Computed values

compound & system & functional & remark & initial-state contribution to the N 1s core-level shift relative to the mean line position inside defect-free amorphous Si$_3$N$_4$ [eV] & final-state relaxation component of the nitrogen 1s photoemission shift from the average line inside the amorphous Si$_3$N$_4$ before the defect is introduced [eV] \\
\hline
Si(111)–Si$_3$N$_4$ interface & N atom (bonded to 1 H at 1.01 Å and 2 Si at 1.67 to 1.72 Å; 5.7 Å from the defect's centre; 1.5 Å into the amorphous Si3N4 from the interface) at an N vacancy (charge 0; spin moment 1 μB; 1.2 Å into the amorphous Si3N4 from the interface) in a stack & PBEsol ΔSCF on HSE06 geometries & atoms' shifts narrowly missed their lab check; one small model of the interface & -0.01 & 0.06 \\